Simulation summary

Calculations on an O atom (neighbours Zn at 1.83 Å (which has 3 O), Ga at 1.88 Å (4 O), In at 2.08 Å (4 O); 3.21 Å from the defect) at an O vacancy (charge +2; the missing O was bonded to 2 In and 1 Zn; nearest metals Zn at 2.4 Å, Zn at 2.8 Å, In at 2.9 Å, Ga at 3.9 Å and Zn at 4.0 Å) in low-density amorphous InGaZnO₄ (4.75 g/cm³) with HSE06 ΔSCF on r²SCAN geometries (remark: not checked against measurements; a learned potential made the glass; includes a lasting rearrangement of the glass; without the cell's charged background, about 0.2 eV higher per unit of positive charge) yield a ΔEB(O 1s) with respect to the pristine-film O average of 0.54 eV.
With B3LYP-D4/C-PCM, we obtain for the second transition state in the aqueous cleavage of the Si-Si bond of Si(SiH3)(OH)2-SiH3 (a cluster model of silicon) by water (helped by F⁻) (3 further explicit waters, etchant at 1 mol/L, associative path; at this point: Si-Si breaks) a d(Si–Si) for the bond to the leaving group of 2.997 angstrom and a magnitude of the imaginary wavenumber of 105 1/cm.
Calculations on the elementary step SiCl₂I₂* → SiClI₂* + Cl* at the Ni/Si-terminated (111) surface of NiSi with RPBE//rev-vdW-DF2 (remark: not checked against measurements) yield a surface reaction energy ΔE, each adsorbate in its own cell of -1.38 eV.
Calculations on zinc blende GaN with Mg on 12.5% of the cation sites and Hf on 12.5% of the cation sites (stress-free, one quasi-random Ga36Mg6Hf6N48 cell) with r²SCAN+rVV10 yield an effective number of nearest neighbors of Ga of 4.0, an average bond distance of Ga to its bonded neighbors of 1.955 angstrom, an effective number of nearest neighbors of Hf of 4.0, an average bond distance of Hf to its bonded neighbors of 2.036 angstrom, an effective number of nearest neighbors of Mg of 4.0 and an average bond distance of Mg to its bonded neighbors of 2.055 angstrom.
Calculations on the reaction SiCl2(g) + H* → SiHCl2* (insertion in a surface bond) at a surface Si atom on 4H-polytype SiC(0001) covered by H (surface cell area 0.98 nm²) with HSE06-D3(BJ)//r²SCAN+rVV10 (remark: not checked against measurements) yield an energy barrier measured from the adsorbed state of 0.67 eV, an apparent barrier referenced to separated reactants of 0.15 eV, a reverse barrier of 1.71 eV and an energetic span δE, max(Ej − Ei) with state j after state i of 0.67 eV.
With optB88-vdW//rev-vdW-DF2, we obtain for TiCl* → Ti* + Cl* on Al-terminated Al₃Ti(110) (remark: this method puts whole depositions too far uphill) a surface reaction energy ΔE, each adsorbate in its own cell of 0.92 eV.
With transition-state theory with Eckart tunneling on r²SCAN-D4//ωB97X-D3(BJ), we obtain for the gas-phase protolysis SiHCl3 + HN(CH3)2 → SiCl3N(CH3)2 + H2 (remark: the same calculation in ωB97M-V missed its lab check on rates) a log10 k at 100 °C (high-pressure limit, k in cm³ molecule⁻¹ s⁻¹) of -29.2, a log10 k at 200 °C (high-pressure limit, k in cm³ molecule⁻¹ s⁻¹) of -26.3, a log10 k at 300 °C (high-pressure limit, k in cm³ molecule⁻¹ s⁻¹) of -24.3 and a log10 k at 400 °C (high-pressure limit, k in cm³ molecule⁻¹ s⁻¹) of -22.9.
Calculations on wurtzite GaN with Be on 25% of the cation sites and Sn on 25% of the cation sites (stress-free, one quasi-random Ga24Be12Sn12N48 cell) with r2SCAN (remark: not checked against measurements) yield an ε11^S (static, ⊥ c) of 11.60 and a static dielectric constant parallel to c at constant strain, ε∥^S of 12.89.
With r2SCAN, we obtain for interstitial H (charge 0; as H on metal; nearest metals Zn at 1.8 Å, In at 2.0 Å, Zn at 2.8 Å, Zn at 2.9 Å and Zn at 3.0 Å) in a-In-Zn-O (cation ratio In:Zn = 1:5) (remark: not checked against measurements; a learned potential made the glass; the structure isn't a minimum in HSE06; this form is never the stable one in HSE06) an RMS field spread σB of the whole In, Ga and H EPR hyperfine pattern about its center of gravity of 26.6 mT, an rms width of the whole ESR spectrum from In, Ga and H hyperfine coupling with the dominant nucleus omitted of 15.6 mT and a participation ratio (PR) of the spin density as a fraction of a roughly 150-atom cell of 0.051.
Calculations on the Al vacancy on Al-terminated D513 Ni2Al3(10-10) (ideal cut, lowest-energy termination) with RPBE + transition-state theory with r²SCAN vibrations (remark: the same calculation in r2SCAN missed its lab check on pure metals' adatoms) yield a log10 of the [010]-direction defect diffusion coefficient in cm²/s at 300 °C of -12.5, a log10 of the surface mass-transport diffusivity δD (cm³/s) at 100 °C along [010], stoichiometric crystal of -34.6, a log10 of the surface mass-transport diffusivity δD (cm³/s) at 300 °C along [010], stoichiometric crystal of -25.6 and a log10 of the surface mass-transport diffusivity δD (cm³/s) at 400 °C along [010], stoichiometric crystal of -23.1.
With r²SCAN+rVV10, we obtain for the reaction Al(OCH3)* + 2 F* → Al vacancy + AlF2(OCH3)(g) at a top Al atom (originally bonded to 3 O and 3 F) on fluorinated α-Al₂O₃(0001) with 15.3 F/nm² (surface unit cell of 1.37 nm²) (remark: not checked against measurements) an energy required for desorption of the etch product of 5.18 eV.
With ωB97M-V/SMD//B3LYP-D4, we obtain for the splitting of Ga(OH)₂(H₂O)-NHGa(OH)₂(H₂O) (model cluster for GaN) at its Ga–N bond by aqueous HF with two etchant molecules taking part (3 additional explicit water molecules, 1 M preassociated etchant, incoming ligand binds to the metal first) (remark: this method missed its lab check; rough, as its top isn't a saddle; the metal has fewer neighbors than in many solids, so may react far more easily than its film; the metal may hold too few waters; ωB97M-V's barriers on metals are below measured ones; forms with a further bridge, which can be much lower, were left out) a gas-phase electronic component of the free-energy barrier at 25 °C of 111.4 kJ mol⁻¹, a solvation contribution to the Gibbs free energy of activation (implicit solvent, 25 °C) of -22.5 kJ mol⁻¹, a zero-point energy contribution to the Gibbs free energy of activation at 25 °C of -14.8 kJ mol⁻¹, a thermal correction to ΔH‡ at 25 °C (ZPE not included) of 2.0 kJ mol⁻¹ and a ΔG‡ − ΔH‡ at 25 °C (entropic term, −TΔS‡) of -6.2 kJ mol⁻¹.